Simulation summary

Task: estimate the DFT-PBEsol result for InAs in F-43m (shear plane (001), shear direction [110], remaining stresses zero).
Answer: true stress in shear at 1.4% strain 0.50 GPa, true stress in shear at 3.5% strain 1.24 GPa, true stress in shear at 7% strain 2.46 GPa, true stress in shear at 10.5% strain 3.57 GPa, true stress in shear at 14% strain 4.57 GPa and true stress in shear at 17.5% strain 5.42 GPa

Q: What does DFT (r2SCAN) give for Si in P63/mmc (hexagonal-diamond structure, in shear on (0001) along [2-1-10], other stresses relaxed)?
A: The true stress in shear at 21% strain is 9.62 GPa, the true stress in shear at 24.5% strain is 10.0 GPa, the true stress in shear at 28% strain is 9.98 GPa and the true stress in shear at 31.5% strain is 9.30 GPa.

Task: estimate the DFT (r2SCAN) result for an ordered alloy with O on 1 of 8 N sites in AlN in P63mc (wurtzite structure, neutral Al8N7O cell of symmetry Cm, in shear on (10-10) along [-12-10], other stresses relaxed) (remark: the cell distorts with no load, and only one orientation of that was followed).
Answer: true stress in shear at 21% strain 17.5 GPa, true stress in shear at 22.6% strain 17.6 GPa and true stress in shear at 24.5% strain 17.4 GPa

Task: estimate the DFT (r2SCAN) result for MoP in P-6m2 (WC-type structure, in shear on (0001) along [2-1-10], other stresses relaxed).
Answer: true stress in shear at 21% strain 26.1 GPa